Formula & System & Method & Remark & Surface deformation energy [eV] & Molecular deformation energy on adsorption [eV] & Interaction energy of adsorbate and substrate frozen in their adsorbed geometries [eV] & non-local dispersion part of the adsorption energy [eV] & ΔZPE_ads [eV] & Highest harmonic wavenumber of the adsorbate [cm-1] \\
\hline
H2O adsorbed on α-cristobalite SiO2(101) with 2.4 × 10¹⁴ OSiMe3 and 2.4 × 10¹⁴ OH per cm² & undissociated, 0.61 molecules/nm² & r2SCAN+rVV10 & one of several forms of this termination & 0.14 & 0.01 & -0.97 & -0.15 & 0.12 & 3731 \\